DFT-r2SCAN predicts that Mg3SSe2 (space group P3m1) has a calculated electronic band gap of 3.32 eV.
PBEsol0 gives RbCrTeO6 (space group P312) (at 5 GPa) a calculated electronic band gap of 3.24 eV.
LMBJ gives Mg2CdZn2Se5 (space group I-4m2) a calculated electronic band gap of 2.98 eV.
DFT-HSE06 gives Ta2Cd (space group Fmmm) a calculated electronic band gap of 0.00 eV.
DFT-r2SCAN gives WMoCo (space group P3m1) a calculated electronic band gap of 0.00 eV.
DFT-PBEsol predicts that ScGaNb2O8 (space group P-1) (+4.5% (010) biaxial strain) has a calculated electronic band gap of 2.73 eV.
M08-HX predicts that HfGeO4 (space group I-4m2) (on the lattice of TiGeO4) has a calculated electronic band gap of 9.43 eV.
HSE06@PBE gives PbZn5S6 (space group P3m1) a calculated electronic band gap of 1.43 eV.